According to DFT-LDA, WV2Si5Ge (space group C2, monoclinic) (remark: doubtful: it includes the strain energy of another functional's geometry) has a formation enthalpy of -0.4 eV/atom.
At the GGA-PBEsol level, MnFe5Al6 (space group Cmmm) shows a formation enthalpy of -0.3 eV/atom.
At the HSE level, ordered Hf0.25Ti1.75CN (space group R3m, rhombohedral) shows a formation enthalpy of -1.4 eV/atom.
At the r2SCAN+SOC level, CuIrMg3 (space group Cmcm, orthorhombic) (remark: doubtful: it includes the strain energy of another functional's geometry) shows a formation enthalpy of -0.2 eV/atom.
According to optB88-vdW, Pt7ZrSi2 (space group I4/mmm, tetragonal) (remark: doubtful: it includes the strain energy of another functional's geometry) has a formation enthalpy of -0.8 eV/atom.
According to r2SCAN+rVV10, Zn4Ni5Cr (space group P4/mmm, tetragonal) (remark: doubtful: it includes the strain energy of another functional's geometry) has a formation enthalpy of -0.1 eV/atom.
At the HSE level, BaPt2P3 (space group P21/c) (remark: doubtful: it includes the strain energy of another functional's geometry) shows a formation enthalpy of -1.1 eV/atom.
According to HSE, WCs2O2F4 (space group C2/m, monoclinic) has a formation enthalpy of -2.6 eV/atom.
According to PET-OMat-S (machine-learned potential), SnNiSc (space group F-43m, cubic) has a formation enthalpy of -0.6 eV/atom.
According to GGA-PBEsol, Pd2Pt2SiGe (space group Imma) has a formation enthalpy of -0.6 eV/atom.
At the SOGGA level, Ga3CoLa3Ge2 (space group P-62m, hexagonal) (remark: doubtful: it includes the strain energy of another functional's geometry) shows a formation enthalpy of -0.7 eV/atom.
According to GGA-PBEsol, Sn4CdTe5 (space group I4/mmm, tetragonal) has a formation enthalpy of -0.3 eV/atom.
According to optB86b-vdW, Cd2Re5MnGe4 (space group Cmmm, orthorhombic) (remark: not the ground state; doubtful: it includes the strain energy of another functional's geometry) has a formation enthalpy of 0.4 eV/atom.
According to r2SCAN+D3(BJ), PtHfSe2Te2 (space group Cm, monoclinic) has a formation enthalpy of -0.8 eV/atom.
According to r²SCAN, PdNi2CoZr2Ge3 (space group Amm2, orthorhombic) has a formation enthalpy of -0.6 eV/atom.
At the SCAN+rVV10 level, Ir2Ta (space group Cmmm, orthorhombic) (remark: doubtful: it includes the strain energy of another functional's geometry) shows a formation enthalpy of -0.8 eV/atom.
At the HSE level, ordered BaSn0.25Si0.5Ge2.25 (space group Cm, monoclinic) (remark: doubtful: it includes the strain energy of another functional's geometry) shows a formation enthalpy of -0.3 eV/atom.
At the PET-OMAD-S+D3(BJ) (machine-learned potential) level, BiCuTe3 (space group Cmc21, orthorhombic) shows a formation enthalpy of 0.0 eV/atom.
According to PET-OMAD-S (machine-learned potential), AuTaHf (space group P4/nmm, tetragonal) has a formation enthalpy of -0.4 eV/atom.
At the AM05 level, LiNa4SbO5 (space group Cm, monoclinic) (remark: doubtful: it includes the strain energy of another functional's geometry) shows a formation enthalpy of -1.5 eV/atom.
According to revTPSS, beta-barium hexafluorozirconate (remark: doubtful: it includes the strain energy of another functional's geometry) has a formation enthalpy of -3.8 eV/atom.
At the HSE level, Ag2Cd2Pt (space group Cm, monoclinic) shows a formation enthalpy of -0.2 eV/atom.
At the GGA-PBEsol level, CuHfSc2 (space group P4/mmm, tetragonal) shows a formation enthalpy of -0.1 eV/atom.
According to vdW-DF2, Zr3GeO (space group Cmcm, orthorhombic) (remark: doubtful: it includes the strain energy of another functional's geometry) has a formation enthalpy of -1.4 eV/atom.